Within r²SCAN, Ga2Se5 [I4/m] is found to have an electron effective mass of 0.25 m_0. The (100) surface of ordered In₀.₇₅Al₀.₂₅Sb [No. 12] (14.0 Å film) was studied in HSE06 (remark: doubtful: it includes the strain energy of another functional's geometry), where its surface formation energy equals 0.37 J/m^2. Within PBEsol, Cd1 Cs2 Hg1 Li2 Se4 [No. 21] is found to have an atomic volume of 27.6 Å³ per atom. The (110) surface of Ti1 W8 [No. 139] (13.4 Å film) was studied in PBEsol, where its N(E) within ~0.2 eV of EF equals 0.498 states/eV per atom.